Computed values

Within r²SCAN, Ca$_{3}$Lu$_{4}$O$_{9}$ (space group No. 146) is found to have a net magnetic moment μ of 0.0 μB per atom.

hafnium lead carbide (Hf$_{2}$PbC) (space group No. 194) was studied in r2SCAN+rVV10, where its net magnetic moment μ equals 0.0 μB per atom.

Within r2SCAN+U, Mn$_{2}$V$_{3}$O$_{8}$ (space group No. 159) (remark: the magnetic order is undecided) is found to have a net magnetic moment μ of 1.0 μB per atom.

Within r²SCAN, Gd2H4S (space group R-3m) is found to have a net magnetic moment μ of 0.0 μB per atom.

brownmillerite barium indium oxide was studied in r²SCAN, where its net magnetic moment μ equals 0.0 μB per atom.

Within HSE06, Cd$_{3}$BeTe$_{4}$ (space group No. 121) is found to have a net magnetic moment μ of 0.0 μB per atom.

Na3GeTe3 (space group P21/c) was studied in r²SCAN, where its net magnetic moment μ equals 0.0 μB per atom.

Cu$_{2}$MgSiSe$_{2}$S$_{2}$ (space group No. 31) was studied in HSE06+D3, where its net magnetic moment μ equals 0.0 μB per atom.

Within r2SCAN+rVV10, LuBiTe$_{3}$ (space group No. 160) is found to have a net magnetic moment μ of 0.0 μB per atom.

Within r²SCAN, BaRhSn$_{4}$ (space group No. 63) is found to have a net magnetic moment μ of 0.0 μB per atom.

Within PBEsol, Ti$_{4}$CO$_{5}$ (space group No. 12) is found to have a net magnetic moment μ of 0.0 μB per atom.

Ge$_{4}$As$_{2}$Te$_{7}$ (space group No. 166) was studied in r2SCAN+D4, where its net magnetic moment μ equals 0.0 μB per atom.

Ba4O3 (space group R-3m) was studied in r²SCAN, where its net magnetic moment μ equals 0.0 μB per atom.

Within r2SCAN+U, K$_{2}$MoF$_{5}$ (space group No. 15) is found to have a net magnetic moment μ of 0.0 μB per atom.

Ag$_{3}$Cu$_{3}$P$_{2}$S$_{8}$ (space group No. 1) was studied in r2SCAN+rVV10, where its net magnetic moment μ equals 0.0 μB per atom.

Ni$_{4}$SnAs$_{3}$ (space group No. 44) was studied in r2SCAN+rVV10, where its net magnetic moment μ equals 0.0 μB per atom.

Ca8PdAu4 (space group R-3m) was studied in r²SCAN (remark: the magnetic order is undecided), where its net magnetic moment μ equals 0.1 μB per atom.

HfZr$_{3}$O (space group No. 2) was studied in r²SCAN, where its net magnetic moment μ equals 0.0 μB per atom.

Within r²SCAN, BeSiAsP (space group Cc) is found to have a net magnetic moment μ of 0.0 μB per atom.

PbAuO$_{2}$ (space group No. 2) was studied in r²SCAN, where its net magnetic moment μ equals 0.0 μB per atom.

Within r2SCAN+rVV10, KTbO2 (space group P63/mmc) (remark: 4f moments left out) is found to have a net magnetic moment μ of 0.0 μB per atom.

Ce$_{3}$BiO$_{4}$ (space group No. 123) was studied in r²SCAN, where its net magnetic moment μ equals 0.0 μB per atom.

CdAlSbSe (space group No. 160) was studied in r2SCAN+rVV10, where its net magnetic moment μ equals 0.0 μB per atom.

La$_{3}$Si$_{2}$ (space group No. 127) was studied in r2SCAN+rVV10 (remark: the magnetic order is undecided), where its net magnetic moment μ equals 0.1 μB per atom.